Calculated properties

r2SCAN gives an In atom (bonded to 4 O; to 5 O without the defect; 2.39 Å from the defect) at an O vacancy (charge +2; the missing O was bonded to 1 In and 3 Zn; nearest metals Zn at 2.4 Å, In at 2.4 Å, Zn at 2.5 Å, Zn at 2.7 Å and Zn at 2.9 Å) in amorphous In-Zn oxide (In:Zn = 1:3) (remark: not checked against measurements; a learned potential made the glass; without the cell's charged background, about 0.2 eV higher per unit of positive charge; with the core hole its sign may differ) an In 1s binding energy shift without final-state effects, relative to the In average in the defect-free film of 0.38 eV and a defect-induced initial-state shift in the In 1s binding energy of the same atom of 0.71 eV.
dielectric-dependent r²SCAN hybrid on r²SCAN geometries gives Bi on Si's site at the 90° Shockley partial in Si [Fd-3m] (Burgers vector 1/6⟨112⟩, line along ⟨110⟩, glide plane (111), core structure: glide set, with the single-period reconstruction, one defect per 15.4 Å of line) (remark: the same calculation in r2SCAN missed its lab check) a defect–dislocation binding energy for q = +1, positive for attraction of 0.47 eV.
DD-r²SCAN predicts that a Si-for-Al substitution paired with a C-for-O substitution in corundum (Al$_2$O$_3$) (energetically preferred configuration in each charge state) (remark: not checked against measurements) has a lowest principal value of the force dipole tensor at defect charge q = -1, Fermi level at the top of the valence band (positive when it dilates the crystal) of 1.5 eV, a second-largest principal value of the elastic dipole tensor P$_{ij}$ at q = -1 with the Fermi level at the valence band edge (positive sign for expansion) of 10.0 eV and a largest principal elastic dipole component, q = -1, Fermi level referenced to and set at the VBM (positive sign for lattice dilation) of 13.8 eV.
HSE06 predicts that a Pt-for-Zr substitution in HfZrO$_4$ [P2$_1$] (chemically ordered alloy) has a nearest-neighbor Pt-O distance (charge state +3) of 1.90 Å, a Pt displacement from the ideal lattice site, charge state +3 of 0.33 Å, a nearest-neighbor Pt-O distance (charge state +1) of 1.91 Å, a Pt displacement from the ideal lattice site, charge state +1 of 0.36 Å, a nearest-neighbor Pt-O distance (charge state 0) of 1.99 Å and a Pt displacement from the ideal lattice site, charge state 0 of 0.36 Å.
HSE06 gives a Ti-for-Ga substitution paired with a Ca-for-Ga substitution in beta-Ga$_2$O$_3$ [C2/m] (charge +1, spin 1/2, on the Ga site with 6 O at a mean 2.00 Å and the Ga site with 6 O at a mean 2.00 Å, about C1 symmetry, nucleus: Ga with 6 O at 1.94 to 2.08 Å, 4.39 Å from the atom with the most spin) (remark: the isotropic part lacks core polarization) an isotropic hyperfine parameter a(⁶⁹Ga) of -9.10 MHz and a b(⁶⁹Ga) (axial hf term, A∥ = a + 2b) of 0.75 MHz.
r²SCAN-D4/SMD//B3LYP-D4 with no outer waters predicts that the aqueous conversion of [Pb(C4H5O6)(H2O)4]⁺ (roughly square pyramidal, singlet, ligand bound by 1 carboxyl O, protonated at alcohol O ×2 and carboxyl O) to [Pb(C4H5O6)(H2O)2]⁺ (pyramidal, with the ion at the apex, singlet, ligand bound by 1 alcohol OH and 1 carboxyl O, protonated at alcohol O, carboxyl O and coordinated alcohol O) (balanced by liquid water; ligand, in any protonation state: L-tartrate) (remark: not checked against measurements) has a standard Gibbs energy change at 25 °C of 0.9 kJ mol⁻¹.
HSE06 gives a Ta-for-Zr substitution paired with a Cl-for-O substitution in monoclinic ZrO$_2$ [P2$_1$/c] (charge -1, spin 1/2, on the O site with 3 Zr at a mean 2.09 Å, about C1 symmetry, nucleus: O with 3 Zr at 2.04 to 2.15 Å, 3.44 Å from the atom with the most spin) (remark: this charge is never the stable one; the sign means little, as η is near 1) a ¹⁷O C$_Q$ of -0.61 MHz and an electric field gradient asymmetry parameter of 0.98.
ωB97M-V/SMD//B3LYP-D4 predicts that the aqueous cleavage of the Si-C bond of Si(OH)2F-CH2SiH3 (a cluster model of SiC or SiCO) by OH⁻ with N(CH3)4⁺ (associative reaction path, 1 M etchant as a preformed complex, 3 added explicit waters) (remark: this method missed its lab check) has a Gibbs energy change ΔG for forming the prereaction complex from the separated reactants at 25 °C of -28.1 kJ mol⁻¹, a G(TS1) − G(separated reactants) for Si–O formation at 25 °C of 29.2 kJ mol⁻¹, a relative Gibbs energy of the intermediate adduct (25 °C, separated reactants taken as zero) of -6.0 kJ mol⁻¹, a Gibbs energy at 25 °C of the second transition state, where the Si–C bond is cleaved and hydrogen is transferred, referenced to infinitely separated reactants of 86.5 kJ mol⁻¹ and a free energy of the product complex with respect to the isolated reactants at 25 °C of -100.8 kJ mol⁻¹.
r²SCAN on PBEsol geometries predicts that randomly placed F atoms on Mo sites in Mo [Im-3m] (6.0 per 100 lattice sites) (remark: many defects may have changed form on relaxing) has an approx. Mo share of PDOS(E$_F$) of 99 % and an approx. F share of PDOS(E$_F$) of 1 %.
RPBE on rescaled r²SCAN geometries predicts that an O interstitial defect in cubic CoSi$_2$ [Fm$\bar{3}$m] (other low-lying O configuration, 2 Si nearest neighbours, Co atoms displaced from ideal positions, 1.08 Å to nearest ideal Co site) (remark: not checked against measurements) has an energy relative to r2SCAN's most stable site (O next to 2 Si, host Co displaced off the lattice sites), without zero-point energy of 0.07 eV.
rev-vdW-DF2 gives Sc(Me-amd)3 adsorbed on Al/Sc-terminated Al3Sc(111) precovered with 2.0 Me-amd per nm² (2.03 nm² cell, Me-amd: N,N'-dimethylacetamidinate) a net charge of the adsorbed species by Bader analysis of -0.02 e, an adsorbate-induced work function change of -0.05 eV and a highest-frequency harmonic mode of the adsorbate of 3065 1/cm.
HSE06 predicts that a Ge-for-Y substitution paired with a Ca-for-Y substitution in cubic Y$_2$O$_3$ [Ia$\bar{3}$] (charge +1, spin 1/2, on the Y site with 6 O at a mean 2.28 Å and the Y site with 6 O at a mean 2.28 Å, about C1 symmetry, nucleus: O with 4 Y at 2.20 to 2.36 Å, 2.75 Å from the atom with the most spin) has a local p-channel spin population (PAW-sphere projection) of 0.056 electrons.
LAK on r²SCAN geometries gives an O atom (bonded to 2 In and 2 Zn; 2.94 Å from the defect) at an O vacancy (charge +2; the missing O was bonded to 2 In and 2 Zn; nearest metals Zn at 2.2 Å, In at 2.5 Å, Zn at 2.6 Å, In at 2.6 Å and Zn at 3.3 Å) in amorphous In-Zn oxide (In:Zn = 1:2) (remark: such values missed their lab check; a learned potential made the glass) an electric quadrupole coupling constant C_Q of the O-17 nucleus of -2.32 MHz.
DD-r²SCAN gives a H interstitial defect paired with an Y-for-Hf substitution in monoclinic HfO$_2$ (total spin moment of 1 μB in the -1 charge state and 0 μB in the -2 charge state, with a metastable structure in the -1 charge state) (remark: one charge is never the lowest (negative U); the pair isn't bound at some charges; the host also self-traps holes; such values missed their lab check) a vertical emission energy for radiative hole capture at charge state -2 of 1.55 eV and a vertical photoionization energy for hole emission from charge state -1 of 5.43 eV.
optB88-vdW//rev-vdW-DF2 gives the reaction SiH3CH3* → SiH2CH3* + H* on Ru/Si-terminated CsCl-type RuSi(110) precovered with 14.4 Si per nm² (0.97 nm² cell) (remark: the same calculation in rev-vdW-DF2 missed its lab check on clean surfaces' barriers) a forward barrier E$_a$,fwd, referenced to the adsorbed reactant of 0.82 eV and a TS energy vs. gas-phase reactant of 0.45 eV.
r²SCAN+rVV10 predicts that a single Rh adatom on Pt(100) (remark: this method missed its lab check on metal adatoms; functionals disagree on its spin) has an E$_{ads}$ (vs. isolated atom, negative = bound) of -5.160 eV.
r2SCAN predicts that F at the Cu(111)/α-Al$_2$O$_3$(0001) coincidence interface with Al-terminated α-Al$_2$O$_3$ (minimum-energy interstitial site, 1 solute atom/0.72 nm², supercell matching 13:4 surface cells, rotation θ = 13.9°, ε(Al$_2$O$_3$) = -4.2%, -4.2%) (remark: not checked against measurements; an idealized interface, with no sites tried inside the Al2O3; the cell's two interfaces act on each other across the thin layer) has a segregation energy from substitutional solution in bulk copper (negative when the solute is bound) of -2.46 eV.
HSE06 (partly with r²SCAN force constants) + T-matrix and Boltzmann transport predicts that a Rh-for-Zn substitution in B4 ZnO (charge q = 0, 2S = 3, n$_{def}$ = 1×10²⁰ cm⁻³) (remark: the same calculation in r2SCAN missed its lab check; leaves out scattering by the defect's spin or reorientation) has an average phonon-defect scattering rate at 1.5 THz of 5.7 ns⁻¹, an average phonon-defect scattering rate at 2 THz of 96 ns⁻¹, an average phonon-defect scattering rate at 3 THz of 34 ns⁻¹ and an average phonon-defect scattering rate at 4 THz of 36 ns⁻¹.
r²SCAN+rVV10//rev-vdW-DF2 predicts that the surface step CNH$_2$* → NH$_2$* + C* over Al/Cu-terminated θ-CuAl$_2$(101) (remark: the same calculation in rev-vdW-DF2 missed its lab check) has a forward barrier E$_a$,fwd, referenced to the adsorbed reactant of 0.79 eV.
r²SCAN+rVV10 gives the band of the antisymmetric deformation of CH3 bonded to N (mixed with the umbrella of CH3 bonded to N; 12 modes per cell) at the reacting site after the step O-H* + Hf(NMe2)4 → O-Hf(NMe2)3* + HNMe2 on β-Si$_3$N$_4$(0001) (OH: 6.0 nm⁻², NH: 6.0 nm⁻²) (lateral cell size 1.5 nm²) (remark: not checked against measurements; the product may have lower forms) an infrared band strength per cell for out-of-plane polarisation of 31 km/mol.
LAK on r²SCAN geometries predicts that a Zn atom (neighbours O at 1.93, 2.04, 2.04 and 2.13 Å; nearest metal In at 2.97 Å; 3.3 Å from the defect) at an O vacancy holding one H (charge 0; as H on metal; the missing O was bonded to 1 In and 2 Ga; nearest metals Ga at 1.8 Å, Ga at 2.0 Å, In at 2.4 Å, Zn at 3.3 Å and In at 3.6 Å) in amorphous In-Ga-Zn-O (In:Ga:Zn = 1:3:2) (remark: not checked against measurements; a learned potential made the glass; the isotropic part lacks core polarization; this form is never the stable one in HSE06) has a ⁶⁷Zn Fermi contact coupling constant of 22.7 MHz, a zinc-67 principal hyperfine parameter A of smallest magnitude of 21.0 MHz, a principal ⁶⁷Zn HFCC (middle in magnitude) of 21.6 MHz and a principal ⁶⁷Zn hyperfine coupling constant of largest magnitude of 25.6 MHz.
r²SCAN+rVV10 predicts that the reaction O-AlMe2* + H2 → O-AlHMe* + CH4 (co-reactant's ligand exchange; following O-H* + AlMe3 → O-AlMe2* + CH4; the grafted Al is bonded to one O and one OH of the surface) on low-cristobalite SiO$_2$(101) carrying 4.9 single (Q³) SiOH groups per 100 Å² (periodic cell with a 1.63 nm² cross section) (remark: this method missed its lab check on barriers; includes a rearrangement after desorption) has an overall activation energy (maximum energy increase from any state to any later state, including desorption) of 1.65 eV.
r2SCAN predicts that an In atom (with a share of the trapped electrons; neighbours O at 2.16, 2.22, 2.22 and 2.29 Å; nearest metal Zn at 3.01 Å; 1.89 Å from the defect) at an O vacancy (charge 0; the missing O was bonded to 3 In and 1 Zn; nearest metals In at 1.9 Å, Zn at 1.9 Å, In at 2.1 Å, In at 3.2 Å and Zn at 3.5 Å) in amorphous In-Ga-Zn-O (In:Ga:Zn = 3:2:1) (remark: such values missed their lab check, which had only other elements; a learned potential made the glass; it may ionize in a larger cell) has a QCC C_Q for In-115 of 87 MHz and a quadrupolar asymmetry parameter η$_Q$ of 0.32.
optB86b-vdW predicts that a 4-layer stack of GaS in AbbA CaaC AccA CbbC stacking (sites lettered from the bottom, anions in capitals) (remark: not checked against measurements) has a lattice constant (fixed at the monolayer value) of 3.592 Å, an electrostatic potential offset between vacuum plateaus (top minus bottom) of 0.0 mV and an out-of-plane 2D polarization (positive upward) of 0.000 pC/m.
TASK predicts that an In vacancy near the Al$_2$O$_3$/InP(001) interface with In termination (0.2 Å deep in InP, measured from interface 1 (upper cation-terminated (001) face of InP against Al$_2$O$_3$), 3 O + 2 P neighbours) (remark: one site in one model; the defect moves or rebonds away from this site; includes a wider rearrangement of the stack; not converged with the cell's size; the same calculation in HSE06 missed its lab check) has a thermodynamic charge-state transition energy (+1/-3) from the valence band top of InP of 1.02 eV.
r2SCAN predicts that an ordered alloy with Zr substituting for 1 of 16 Cu atoms in Cu [Fm$\bar{3}$m] (charge-neutral Cu$_{15}$Zr supercell (Fmmm) under uniaxial tensile stress along [110]) has a lateral strain in the [001] direction at 1% elongation of -0.9 %, a lateral strain in the [001] direction at 2.5% elongation of -2.3 %, a lateral strain in the [001] direction at 3.8% elongation of -3.6 %, a lateral strain in the [001] direction at 4.4% elongation of -4.3 %, a lateral strain in the [001] direction at 5% elongation of -5.0 % and a lateral strain in the [001] direction at 6.2% elongation of -6.4 %.
LAK on r²SCAN geometries predicts that an H atom (neighbours Ga at 1.70 Å (which has 3 O), Zn at 1.74 Å (2 O); nearest O at 2.56 and 2.90 Å) at an O vacancy holding one H (charge 0; as H on metal; the missing O was bonded to 2 Ga and 1 Zn; nearest metals Zn at 1.6 Å, Ga at 1.9 Å, Ga at 2.1 Å, Zn at 3.1 Å and Zn at 3.5 Å) in amorphous Ga-Zn-O with Ga:Zn = 1:2 (remark: a learned potential made the glass; this form is never the stable one in HSE06) has a spin-up minus spin-down s-electron count in the atomic PAW sphere of 0.026 electrons.
G0W0@ωB97X-D3(BJ)//ωB97X-D3(BJ) gives gaseous Ru(NH2)(hfac)(CO)2 (name: amidodicarbonyl(hexafluoroacetylacetonato)ruthenium) (remark: not checked against measurements) a BE of occupied level 13 (levels counted from the highest, degeneracies grouped) of 16.0 eV, a BE of occupied level 14 (levels counted from the highest, degeneracies grouped) of 16.1 eV, a BE of occupied level 15 (levels counted from the highest, degeneracies grouped) of 16.7 eV, a BE of occupied level 16 (levels counted from the highest, degeneracies grouped) of 16.8 eV, a BE of occupied level 17 (levels counted from the highest, degeneracies grouped) of 16.8 eV and a BE of occupied level 18 (levels counted from the highest, degeneracies grouped) of 17.0 eV.
rev-vdW-DF2 gives the elementary step HCHO* → CH$_2$* + O* on Ir(111) precovered with 1.9 cyclopentadienyl groups per nm² (simulation cell of 1.61 nm² in the surface plane) (remark: this method missed its lab check on clean surfaces' barriers; the layer has a lower arrangement that the search missed; the clean surface's cell may differ in width) a coverage-induced shift of the transition-state energy from its clean-surface value, both relative to the gas phase of 0.10 eV.
ωB97M-V/C-PCM//B3LYP-D4 gives the aqueous cleavage of the Ge-O bond of Ge(OH)3-OGe(OH)3 (a cluster model of GeO2) by H3PO4 (no further explicit waters, etchant at 1 mol/L, associative path) (remark: this method missed its lab check) a Gibbs energy change ΔG for forming the prereaction complex from the separated reactants at 25 °C of -6.7 kJ mol⁻¹, a Gibbs free energy of the first transition state (Ge-O bond formation and H transfer) relative to the separated reactants at 25 °C of 16.7 kJ mol⁻¹, a relative Gibbs energy of the intermediate adduct (25 °C, separated reactants taken as zero) of 19.1 kJ mol⁻¹, a Gibbs energy at 25 °C of the second transition state, where the germanium–oxygen bond breaks, referenced to infinitely separated reactants of 20.8 kJ mol⁻¹ and a free energy of the product complex with respect to the isolated reactants at 25 °C of 21.6 kJ mol⁻¹.
DD-RSH-CAM predicts that a Sr-for-B substitution in zincblende BP [F$\bar{4}$3m] (remark: this method missed its lab check) has a most positive thermodynamically stable charge state of 1 e and a lowest stable charge state of -1 e.
RPBE on r²SCAN geometries predicts that Au impurity in cubic ZrC [Fm$\bar{3}$m] (rich limits from the elemental reference phases or the onset of spontaneous vacancy formation, neglecting secondary compound phases) (remark: not checked against measurements) has an equilibrium interstitial diffusion activation energy Q in the Zr-rich limit, measured from its lowest-energy site of 6.83 eV and an equilibrium interstitial diffusion activation energy Q in the C-rich limit, measured from its lowest-energy site of 5.95 eV.